Computed values

formula; symmetry; case; theory; remark; result
amorphous InGaZnO4 with 6.9 OH per nm²; -; reaction O-H* + ZnEt2 → O-ZnEt* + C2H6 (first ligand exchange), 1.16 nm² cell; rev-vdW-DF2//r²SCAN+rVV10; "not checked against measurements; one patch of a glass that a learned potential made"; "reactant adsorption energy (negative if bound) -0.93 eV; ΔE_rxn from the separated reactants to the separated products -1.34 eV; best-site reaction energy including product desorption, from separated reactants to separated products (best of the sites found) -1.53 eV; pre-desorption reaction energy, from separated reactants to adsorbed products -1.63 eV; desorption energy of the gas-phase product 0.28 eV"
reaction CuF(NH2)(g) → CuF(g) + NH2(g); -; -; ωB97M-V//ωB97X-D3(BJ); "not checked against measurements; the double hybrid and the other functionals disagree"; bond dissociation energy at 0 K 2.58 eV
4H-SiC; P6_3mc; nitrogen in an interstitial position (N_i), N↑ − N↓ equivalent to 1 μB at q = 0 and 0 μB at q = -1, higher-lying local minimum at q = 0; r2SCAN; such values missed their lab check; photoluminescence linewidth at 0 K for recombination of a valence-band hole with the defect in charge state -1 0.34 eV
PdSi; Pnma; Si randomly substituted for Pd, concentration 12% on the palladium sublattice, 6.2 per 100 sites overall; PBEsol; a cell changed shape, which a film might not allow; "typical spacing from one palladium atom to the closest other palladium atom 2.81 Å; typical separation of Pd from its nearest Si neighbour 2.43 Å; typical spacing from one silicon atom to the closest other silicon atom 2.56 Å"
amorphous Si3N4 with 4.3 NH2 and 4.3 NH per nm²; -; "Hf(NO3)4 adsorbed on a full inhibitor layer of acetic acid (bound by AcOH + NH2* → C2H3O2* + NH3; 4.3 per nm²), 1.16 nm² cell"; transition-state theory on r²SCAN+rVV10; "not checked against measurements; one patch of a glass that a learned potential made; the slab has a lower form; with estimated vibrations"; "activation energy for molecular desorption from the Arrhenius equation at 250 °C 1.27 eV; log10 of the desorption prefactor of the molecularly adsorbed species in s⁻¹ at 250 °C 20.5; log10(k_des/s⁻¹) for molecular desorption at 150 °C 5.4; log10(k_des/s⁻¹) for molecular desorption at 250 °C 8.3; log10(k_des/s⁻¹) for molecular desorption at 350 °C 10.3"
amorphous SiO2 with a surface OH density of 4.1 nm⁻²; -; "C atom (in C3H6O; bonded to 3 H and C; C-C 1.52 Å) of reacted acetone (inserted into a surface Si-O bond), 0.69 nm⁻² coverage"; r²SCAN ΔSCF on r²SCAN+rVV10 geometries; "its lab check passed, but had no case like this; one small patch, and a learned potential made the glass; the surface is metastable, as it has a lower form; other products may be lower"; C 1s BE (vs. E_vac of the adsorbate-free surface, one-point calibration to experiment) 290.78 eV
amorphous indium gallium zinc oxide with an atomic ratio of In:Ga:Zn = 1:3:2; -; O atom (neighbours Ga at 1.83 Å (which has 4 O), Zn at 1.94 Å (4 O), Ga at 2.07 Å (5 O), In at 2.43 Å (6 O)), sample 4, generated by quenching, no defect introduced, smeared by 1 eV, energy axis anchored to the peak position measured for ZnO; r²SCAN with half a core hole; "not checked against measurements; a learned potential made the glass"; "O K-edge XAS peak cross-section (1st of 3 peaks) 1.28 Mb; O K-edge XAS peak cross-section (peak 2 of 3) 0.47 Mb; O K-edge XANES peak cross-section (peak 3 of 3) 0.45 Mb"
diamond cubic Si; Fd-3m; As on Si's site next to interstitial C, charge 0, spin 1/2, about Cs symmetry, nucleus: Si with 3 Si at 2.31 to 2.37 Å and 1 As at 2.34 Å, 3.36 Å from the atom with the most spin, mean of 2 alike; r²SCAN on HSE06 geometries; sensitive to the k-mesh; local spin population from Voronoi analysis 0.040 electrons
bare, unpassivated (-111) surface of the monoclinic polymorph of HfO2; -; O atom (bonded to N, and to Hf of the surface) of intact adsorbed N2O, 0.76 nm⁻² coverage; r²SCAN+rVV10; -; "internuclear distance of the oxygen-nitrogen bond 1.19 Å; O(adsorbate)-Hf(surface) bond distance 2.49 Å; Δz above the uppermost heavy atom of the adsorbate-free surface 1.3 Å"
reaction HfCl* → Hf* + Cl* on Si-terminated HfSi(210) (axes b < c < a); -; -; harmonic transition-state theory on rev-vdW-DF2; this method missed its lab check on barriers; "log10(kf/s⁻¹) at 200 °C 0.5; log10(kf/s⁻¹) at 300 °C 2.6; log10(kf/s⁻¹) at 400 °C 4.1; log₁₀(k_−1/s⁻¹), reverse step, per site with θ = 1 for each reacting adsorbate, T = 300 °C 10.7"
isolated slab with 4 metal-atom layers built from bulk antipolar Pbca Hf0.5Zr0.5O2 in the (001) orientation; -; 10.0 x 5.2 x 5.1 Å reference cell for hkl, interleaved Hf and Zr planes, uncovered surfaces; r²SCAN+rVV10; "not checked against measurements; the k-mesh can miss a band edge"; depth of the bulk conduction band minimum below the mean vacuum level of the two faces 2.87 eV
In2O3 (amorphous); -; "O atom (bonded to 4 In; 2.95 Å from the defect) at interstitial H (charge -1; as a hydroxyl; nearest metals In at 2.7 Å, In at 2.7 Å, In at 2.8 Å, In at 3.0 Å and In at 3.1 Å)"; LAK on r²SCAN geometries; "such values missed their lab check; a learned potential made the glass; it may ionize in a larger cell; metals trap two of the electrons, and in HSE06 such forms are almost never as stable as charge +1"; ¹⁷O C_Q -2.58 MHz
gas-phase dissociative electron attachment e⁻ + TeH(tBu) → TeH⁻ + tBu; -; -; CCSD(T)//ωB97X-D3(BJ); not checked against measurements; thermochemical threshold Eth(0 K) 0.03 eV
isolated Ru(ads) on biaxially strained Cu(111) (ε = −3%, compressive); -; -; RPBE; the same calculation in r2SCAN+rVV10 missed its lab check on metal adatoms; Ead, free-atom reference (negative for exothermic adsorption) -2.701 eV
amorphous indium gallium zinc oxide with an atomic ratio of In:Ga:Zn = 3:1:2; -; O atom (neighbours Zn at 1.96 Å (which has 4 O), Zn at 1.97 Å (4 O), Zn at 1.98 Å (4 O), Zn at 2.01 Å (4 O)), 1 eV broadening applied, energies calibrated with the experimental ZnO peak, for defect-free quenched realization 3 after reorganising to a lower-energy structure; LAK with a full core hole on r²SCAN geometries; "such values missed their lab check; a learned potential made the glass"; "O K-edge absorption onset at a cross section of 0.25 Mb 532.31 eV; intensity-weighted mean energy of the O K-edge absorption (528–548 eV) 538.31 eV; O K-edge XAS peak position (1st of 2 peaks) 536.4 eV; photon energy of O K-edge absorption peak 2 of 2 541.2 eV"
gas-phase protolytic ligand exchange between TiF4 and CH3CH(CH3)OH forming Ti(CH3CH(CH3)O)F3 and HF; -; -; ωB97M-V//ωB97X-D3(BJ); -; "κ_Eckart (highest TS, 100 °C) 1.2; κ_Eckart (highest TS, 200 °C) 1.1; κ_Eckart (highest TS, 300 °C) 1.1; κ_Eckart (highest TS, 400 °C) 1.1"